Task: estimate the PET-OMat-S (machine-learned potential) result for rock salt zirconium(IV) carbide.
Answer: ΔHf -0.9 eV atom⁻¹
Measurements on it find a formation enthalpy of -197 kJ/mol, or -1.02 eV/atom (cubic).

Task: estimate the SevenNet-l3i5+D3(BJ) (machine-learned potential) result for orthorhombic BCsNa2O3 (Pmmn).
Answer: ΔHf -2.0 eV atom⁻¹

Task: estimate the PBEsol result for Ge4Bi3SbSe10 (Pm).
Answer: ΔHf -0.2 eV atom⁻¹

Task: estimate the PBEsol result for chalcopyrite silver aluminium diselenide (I-42d) (remark: doubtful: it includes the strain energy of another functional's geometry).
Answer: ΔHf -0.6 eV atom⁻¹

Task: estimate the WC result for IrPtSi2 (Pmn21) (remark: doubtful: it includes the strain energy of another functional's geometry).
Answer: ΔHf -0.8 eV atom⁻¹

Q: What does PBEsol+D3(BJ) give for Cs2LiInCl6 (R-3m) (remark: doubtful: it includes the strain energy of another functional's geometry)?
A: The ΔHf is -1.9 eV atom⁻¹.

Q: What does r²SCAN+rVV10 give for monoclinic MoPdS6Ti (Cm)?
A: The ΔHf is -0.9 eV atom⁻¹.

Q: What does PBE give for tetragonal ordered Ba0.5Sr0.5Zr0.5Ti0.5O3 (I-4) (remark: doubtful: it includes the strain energy of another functional's geometry)?
A: The ΔHf is -3.2 eV atom⁻¹.

Task: estimate the PBEsol result for orthorhombic AuCuSn8 (C222) (remark: doubtful: it includes the strain energy of another functional's geometry).
Answer: ΔHf 0.0 eV atom⁻¹

Q: What does r2SCAN give for tetragonal Al2IrRhRu2Ti2 (I4mm)?
A: The ΔHf is -1.0 eV atom⁻¹.

Q: What does PET-OMAD-S (machine-learned potential) give for rhombohedral ordered BePbAs1.5P0.5 (R3m)?
A: The ΔHf is 0.1 eV atom⁻¹.

Task: estimate the PET-OMAD-S (machine-learned potential) result for rhombohedral S6SnTaTi (R3) (remark: doubtful: it includes the strain energy of another functional's geometry).
Answer: ΔHf -0.9 eV atom⁻¹

Task: estimate the r2SCAN result for In3Al2P2As3 (R3m).
Answer: ΔHf -0.5 eV atom⁻¹

Task: estimate the rev-vdW-DF2 result for rhombohedral ordered Sn0.2Ge0.8Te (R3m).
Answer: ΔHf -0.1 eV atom⁻¹

Q: What does PBEsol give for monoclinic ordered TlGaSe0.5Te0.25S1.25 (Pm)?
A: The ΔHf is -0.5 eV atom⁻¹.

Task: estimate the PBEsol+D3(BJ) result for a free-standing 2D crystal of rhombohedral BiSbSeTe2 (R3m) (1 layer thick) (remark: doubtful: it includes the strain energy of another functional's geometry).
Answer: ΔHf -0.1 eV atom⁻¹

Q: What does LDA give for orthorhombic CLi2Sr2Te (Pmn21) (remark: doubtful: it includes the strain energy of another functional's geometry)?
A: The ΔHf is -0.4 eV atom⁻¹.

Task: estimate the PET-OMat-S (machine-learned potential) result for rhombohedral AlBr6Sc (R-3).
Answer: ΔHf -1.4 eV atom⁻¹

Q: What does SCAN give for tetragonal GeSeTh (I4/mmm) (remark: doubtful: it includes the strain energy of another functional's geometry)?
A: The ΔHf is -1.4 eV atom⁻¹.

Task: estimate the MACE-MPA-0 (machine-learned potential) result for rhombohedral ordered Si0.5Ge2.5N4 (R-3m).
Answer: ΔHf -0.2 eV atom⁻¹

Q: What does r2SCAN give for monoclinic Bi2Ni3Sn2 (C2/m)?
A: The ΔHf is 0.0 eV atom⁻¹.

Q: What does r2SCAN give for tetragonal Fe2NiRu (P4/mmm) (remark: doubtful: it includes the strain energy of another functional's geometry)?
A: The ΔHf is 0.0 eV atom⁻¹.

Q: What does LDA give for BiSeCl (Pnma) (remark: doubtful: it includes the strain energy of another functional's geometry)?
A: The ΔHf is -0.7 eV atom⁻¹.

Task: estimate the PBE+D3(BJ) result for monoclinic ordered NbWS2.5TeSe0.5 (Pm).
Answer: ΔHf -0.8 eV atom⁻¹